Calculated properties

monolayer CuLaP2Se6 with a CuInP2S6-type structure, relaxed from a polar start, dipole pointing up / r²SCAN+rVV10 (remark: not checked against measurements; another form is lower than the polar one) / minimum La–Se distance for 6-fold coordinated La 3.00 angstrom / longest La–Se bond distance at the 6-coordinate La site 3.10 angstrom / minimum Cu–Se distance for 6-fold coordinated Cu 2.39 angstrom / longest Cu–Se bond distance at the 6-coordinate Cu site 3.57 angstrom